First-principles data

We ran r2SCAN on UHg2 (space group P6/mmm) ((0001) plane strained biaxially by +2.4%) and found that its net spin moment is 1.2 μB/atom. We ran LDA+U on O'3-sodium nickel dioxide ((001) plane strained biaxially by +1.5%) and found that its net spin moment is 0.2 μB/atom. We ran PBEsol on RuTi2O6 (space group P312) ((0001) plane strained biaxially by +0.75%) and found that its net spin moment is 0.2 μB/atom. We ran r2SCAN on In2PbFeCl6 (space group R-3) (-1.6% uniaxial deformation along [11-20]) and found that its net spin moment is 0.4 μB/atom. When Ag2FeCuP2O8 (space group P-4) (+3% uniaxial deformation along [001]) is calculated with r²SCAN+rVV10, the net spin moment is 0.4 μB/atom. When B19 TiAu (space group Pmma) is calculated with LDA+SOC, the net spin moment is 0.2 μB/atom. We ran MGGAC on Sr2ScRuO6 (space group C2/m) and found that its net spin moment is 0.3 μB/atom. When NdAlH6 (space group R-3m) is calculated with PBEsol (remark: not the ground state), the net spin moment is 0.4 μB/atom. We ran r2SCAN on Pb2MnO3 (space group P-3m1) (at the lattice parameters of Ba2MnO3) and found that its net spin moment is 0.8 μB/atom. We ran WC on MnPtNi2N (space group P4/mmm) (↑↑↓ spin order) and found that its net spin moment is 0.3 μB/atom. When ordered Co3Al0.5Ga0.5 (space group P4/mmm) ((110) plane strained biaxially by +0.75%) is calculated with PBEsol, the net spin moment is 0.9 μB/atom. We ran PBEsol on PdFeCl4 (space group I-4) (up-down-up-down spin configuration) and found that its net spin moment is 0.0 μB/atom.